First-principles data

crystal	space group	system	method	surface energy [J/m2]
(112)-oriented Fe6AlGe surface	P4/mmm, no. 123	-	DFT (r2SCAN)	1.98
(001)-oriented Mn9FeZnAl4B10 surface	Amm2, no. 38	-	DFT (r2SCAN)	1.84
(112)-oriented Co2(CN2)N surface	P-4m2, no. 115	-	DFT (r2SCAN)	1.01
(031)-oriented LaThCo4B4 surface	Cmmm, no. 65	no spin	DFT (r2SCAN)	2.12
(211)-oriented MnCoRhSb surface	F-43m, no. 216	-	DFT (r2SCAN)	1.54
(10-12)-oriented ZrTiVMn3 surface	P-3m1, no. 164	-	DFT (r2SCAN)	2.17
(01-12)-oriented SrAl2Si2 surface	P-3m1, no. 164	-	DFT (r2SCAN)	0.84
(001)-oriented MnPt2 surface	I4/mmm, no. 139	-	DFT (r2SCAN)	1.55
(131)-oriented Nb4SiC2 surface	Cmcm, no. 63	-	DFT (r2SCAN)	2.27
ScRhIr5SnB	Imm2	(010) surface	DFT (r2SCAN)	2.36
YTi4Mn2	I4/mmm	(100) surface	DFT (r2SCAN)	1.64
(103)-oriented CuAl2PN4 surface	I-42m, no. 121	-	DFT (r2SCAN)	2.44
OsCu2Zn3	Cmmm	(110) surface	DFT (r2SCAN)	1.77
(111)-oriented TiWMn2 surface	Fm-3m, no. 225	no spin	DFT (r2SCAN)	3.58
(110)-oriented Y4MgFe surface	F-43m, no. 216	-	DFT (r2SCAN)	1.08
(230)-oriented Mg3MoN4 surface	Pmn21, no. 31	-	DFT (r2SCAN)	1.33